LiYCu₂P₂ (lithium yttrium copper phosphide) (P3̄m1) (r2SCAN lattice parameters and atomic positions) was studied in r2SCAN + SOC + Boltzmann transport with a constant mean free path (remark: the same calculation in r2SCAN missed its lab check), where its apparent Hall density at T = 295 K based on the magnitude of the average RH equals 0.350 ×10²² cm⁻³ and its Hall mobility per nm of mean free path at 295 K equals 1.97 cm² V⁻¹ s⁻¹.
Heusler Cu₂ZrIn (r2SCAN lattice parameters and atomic positions) was studied in r2SCAN + SOC + Boltzmann transport with a constant mean free path (remark: the same calculation in r2SCAN missed its lab check), where its apparent Hall density at T = 295 K based on the magnitude of the average RH equals 2.76 ×10²² cm⁻³ and its Hall mobility per nm of mean free path at 295 K equals 1.73 cm² V⁻¹ s⁻¹.